crystal  symmetry  system  method  remark  result
amorphous In-Ga-Zn-O (In:Ga:Zn = 2:3:1)  -  O atom (bonded to 2 In, 1 Ga and 1 Zn; 3.19 Å from the defect) at an O vacancy holding one H (charge +1; as H on metal; the missing O was bonded to 1 In and 2 Ga; nearest metals Ga at 2.0 Å, In at 2.0 Å, Ga at 2.4 Å, Ga at 3.5 Å and Zn at 3.5 Å)  DFT-r2SCAN  not checked against measurements; a learned potential made the glass; without the cell's charged background, about 0.2 eV higher per unit of positive charge; with the core hole its sign may differ  initial-state O 1s core-level shift (CLS) from the mean O binding energy in the defect-free film 0.49 eV; O 1s BE shift (initial state only, same atom, defective minus pristine) -0.06 eV
EtNH2 adsorbed on bare RuAl(110)  -  adsorbed without dissociation, 1.00/nm²  rev-vdW-DF2  -  shortest N_ads–Ru_surf bond distance 2.25 Å
aluminum–iron neutral-atom pair in isolation  -  best candidate found for the electronic ground state  scalar-relativistic r²SCAN  -  HOMO eigenvalue at an interatomic distance of 1 Å -3.50 eV; HOMO eigenvalue at an interatomic distance of 1.1 Å -2.80 eV; HOMO eigenvalue at an interatomic distance of 1.2 Å -3.76 eV; HOMO eigenvalue at an interatomic distance of 1.3 Å -3.93 eV; HOMO eigenvalue at an interatomic distance of 1.4 Å -4.05 eV; HOMO eigenvalue at an interatomic distance of 1.5 Å -3.83 eV
defect complex V_O + 2 F near the heterointerface of an amorphous Al<sub>2</sub>O<sub>3</sub> film on amorphous InGaZnO<sub>4</sub>  -  distance from interface 2 into the amorphous Al<sub>2</sub>O<sub>3</sub>: 1.4 Å  DFT-HSE06  one site in one model; a nearby site is lower; a lower state of another sort isn't counted; a lower structure may be missing; not checked against measurements  energy of reaction for passivation, atoms referenced to F<sub>2</sub> molecules, Fermi energy at midgap of a-InGaZnO<sub>4</sub> (negative = exothermic) -5.29 eV; ΔE<sub>rxn</sub> for passivation from 2 HF releasing H<sub>2</sub> (exothermic negative), at mid-gap E<sub>F</sub> of amorphous InGaZnO<sub>4</sub> 0.52 eV
GeCl<sub>2</sub>(OAc)⁻ + Cl dissociation channel of electron attachment to an isolated GeCl<sub>3</sub>(OAc) molecule  -  -  ωB97M-V//ωB97X-D3(BJ)  not checked against measurements  thermodynamic threshold (T = 0 K) 0.00 eV
gas-phase electron-impact dissociative ionization CH<sub>2</sub>(SiH<sub>3</sub>)<sub>2</sub> + e⁻ → CH<sub>2</sub>SiH<sub>3</sub>⁺ (rearranged) + SiH<sub>3</sub> + 2e⁻  -  parent molecule: 1,3-disilapropane  B2GP-PLYP-D3(BJ)//ωB97X-D3(BJ)  not checked against measurements  thermodynamic threshold (T = 0 K) 10.58 eV
amorphous InGaZnO4 of low density (4.75 g/cm³)  -  Zn atom (bonded to 4 O; 3.72 Å from the defect) at an O vacancy (charge 0; the missing O was bonded to 1 In, 1 Ga and 1 Zn; nearest metals In at 1.7 Å, Ga at 1.7 Å, Zn at 2.4 Å, Ga at 3.0 Å and Zn at 3.7 Å)  DFT-r2SCAN  such values missed their lab check; a learned potential made the glass  ⁶⁷Zn quadrupole coupling C_Q (eQV_zz/h) 29.2 MHz; asymmetry η<sub>Q</sub> of the quadrupole coupling tensor 0.39
gas-phase reaction Al(CH3CH(CH3)O)I2 → Al(CH3CH(CH3)O)I + I  -  -  optB88-vdW//PBE0-D3(BJ)  not checked against measurements  enthalpy of reaction at 298 K 311.2 kJ mol⁻¹
CuAl2  I4/mcm  He trapped at a vacancy of Al, He next to 9 Al and 4 Cu  DFT-r2SCAN  not checked against measurements  binding energy of interstitial helium to the vacancy excluding ZPE (positive for attraction) 1.38 eV; ZPE-corrected binding energy of interstitial helium to the vacancy (positive for attraction) 1.39 eV
5-atom Ir cluster on the bare NiAl(110) surface  -  unreacted with the surface  r²SCAN+rVV10  this method missed its lab check; a larger cell may hold a lower, longer shape; rests on an intact structure that is metastable against reacting with the surface  energy of the heaped or upright form less the flat-lying form 0.95 eV
α-cristobalite SiO2(101) with 4.9 single silanols per nm²  -  band of the O-H stretch of OH bonded to Hf (the highest in wavenumber of 3 such; one mode per cell) at the reacting site before the step Hf-O-H* + ZrCl4 → Hf-O-ZrCl3* + HCl (earlier: HfCl4 binds at O-H and loses Cl as HCl, then H2O replaces the grafted group's Cl with OH, releasing HCl (three times)), 1.6 nm² cell  r²SCAN+rVV10  -  mean bond distance of the stretching bonds 0.954 Å; Cartesian IFC between the bonded atoms in the bond direction 53.3 eV/Å²
the aqueous cleavage of the Ge-Te bond of GeH2(OH)-TeGeH3 (a cluster model of GeTe) by OH⁻  -  3 further explicit waters, etchant at 1 mol/L, an alternative to the lowest path found, associative path  PBE0-D3(BJ)/SMD//B3LYP-D4  this method missed its lab check  Gibbs energy of activation at 25 °C taken as the largest increase from the reactants or any preceding minimum 47.9 kJ mol⁻¹
tetragonal (P42/nmc) Hf0.5Zr0.5O2 with Er on 6.25% of the cation sites and compensating vacancies on 1.56% of the O sites  -  clamped to the polar phase's (001) plane at -2% biaxial strain, in its own lowest orientation, one quasi-random Hf15Zr15Er2O63 cell  HSE06 on r²SCAN+rVV10 geometries  not checked against measurements; 4f levels left out  theoretical band-gap energy (counting any defect levels) 5.70 eV
amorphous In-Ga-Zn oxide (In:Ga:Zn = 1:1:2)  -  O atom (bonded to 1 In, 1 Ga and 1 Zn at 1.82 to 2.11 Å), defect-free, quenched sample 5  DFT-r2SCAN  such values missed their lab check; a learned potential made the glass  C_Q (e²qQ/h) of ¹⁷O 4.50 MHz; asymmetry η<sub>Q</sub> of the quadrupole coupling tensor 0.12
gaseous Ga(tBu)  -  name: (tert-butyl)gallium  ωB97X-D3(BJ)  -  central atom–ligand distance d(Ga–C) 2.046 Å
zinc-blende Ge<sub>0.5</sub>Si<sub>0.5</sub>  -  substitutional tantalum impurity at the germanium site (Ta<sub>Ge</sub>), ordered cell, defect charge -1, 2S = 2  PBEsol (partly with r²SCAN force constants) + T-matrix  not checked against measurements; leaves out scattering by the defect's spin or reorientation; from a small supercell, whose images affect the defect strongly; the real, disordered material conducts heat much less well  ν<sub>res</sub> for phonon scattering 1.8 THz
HfAuGa  P-6m2, No. 187  r2SCAN lattice parameters and atomic positions  PBEsol + Boltzmann transport with a constant mean free path  the same calculation in r2SCAN missed its lab check; the mean Hall coefficient's sign depends on the scattering that is assumed  normal Hall coefficient at 295 K (low field along a, negative for n-type conduction) -13.9 ×10⁻¹⁰ m³/C; ordinary Hall coefficient R<sub>0</sub> in the low-field limit (T = 295 K, H ∥ c, negative for electrons) 18.0 ×10⁻¹⁰ m³/C; directional mean of the ordinary Hall coefficient for ω<sub>cτ</sub> ≪ 1 at 295 K (R<sub>H</sub> < 0 for electrons) -3.27 ×10⁻¹⁰ m³/C
hydroxylated α-Al<sub>2</sub>O<sub>3</sub>(0001) termination with 15.3 μ-OH/nm²  -  Ga atom (bonded to C, and to O of the surface) of intact adsorbed GaMe, surface coverage 0.73 nm⁻²  HSE06 ΔSCF on r²SCAN+rVV10 geometries  not checked against measurements  core-level Ga 2p3/2 binding-energy shift (relative to Ga bonded to C in gaseous GaMe) -2.74 eV
an intermediate of the gas-phase ligand exchange MoOF4 + AlH3 → MoH(O)F3 + AlH2F  -  singlet, with both the old and the new bonds  ωB97M-V//ωB97X-D3(BJ) (ωB97X-V for some structures)  not checked against measurements  H(298 K) − ΣH(free reactants, 298 K) -133.5 kJ mol⁻¹
substitutional Pd at the Si site 4.9 Å below the Ni/Si-terminated NiSi(111) surface  -  indices refer to a cell with b < a < c  rev-vdW-DF2  this method missed its lab check on pure metals  substitutional formation energy E<sub>form</sub> (Pd supplied by solid palladium, Si removed to solid silicon) 1.34 eV
Pca2_1 HfO<sub>2</sub> (111) slab in vacuum (5 cation layers)  -  polar axis along c, 1 HF adsorbed on each surface per 45 Å² cell  r²SCAN+rVV10  not checked against measurements  mean bond length of F bound to 1 cation (at the polarization's negative face) 1.95 Å; mean Bader charge of F bound to 1 cation (at the polarization's negative face) -0.72 e; mean cation–O bond length for 2-coordinate O on the negatively polarized surface 1.98 Å; mean Bader charge q<sub>B</sub> of oxygen with 2 cation neighbours at the negatively polarised face -1.26 e; mean cation–O bond length for 3-coordinate O on the negatively polarized surface 2.12 Å; mean Bader charge q<sub>B</sub> of oxygen with 3 cation neighbours at the negatively polarised face -1.32 e
indium nitride  P6<sub>3</sub>mc, No. 186  aluminum on the indium site at the (10-10) inversion domain boundary (IDB*), defect charge of 0  DFT-r2SCAN  -  Bader charge on Al at the site closest to the fault plane 2.48 e; distance between aluminum and its closest atom, for Al on the site nearest the fault plane 1.933 Å; Bader charge of Al far from the fault 2.48 e; nearest-neighbor distance of Al far from the fault 1.935 Å; relaxation volume at a bulk-like site far from the fault plane -12.4 Å3
near-interfacial germanium vacancy in a SiO<sub>2</sub>/Si<sub>0.75</sub>Ge<sub>0.25</sub> heterostructure ((001) orientation, Si<sub>0.75</sub>Ge<sub>0.25</sub> strained to match Si)  -  depth in Si<sub>0.75</sub>Ge<sub>0.25</sub> = 2.1 Å relative to interface 1, first-shell neighbours 1×Ge, 3×Si  DFT-HSE06  one site in one model; the defect moves or rebonds away from this site  net spin magnetic moment in charge state 0 0.00 Bohr magnetons; shortest distance between Si atoms on opposite sides of the vacancy, charge state 0 2.39 Å
sandwich of non-crystalline SiO<sub>2</sub> between TiN(001) slabs (oxygen content raised by 1.7 atoms per nm²)  -  model's 18 Ti atoms bonded to five N and one O in the electrode in a stack  PBEsol on r²SCAN geometries  atoms' shifts narrowly missed their lab check; one small model of the interface  avg. Ti 2p ΔBE (initial state, vs. electrode-interior avg.) 0.46 eV; Ti 2p ΔBE (initial state, min) vs. the electrode-interior average 0.02 eV; highest Ti 2p binding energy shift in the initial-state approximation, relative to the average binding energy in the electrode interior 0.94 eV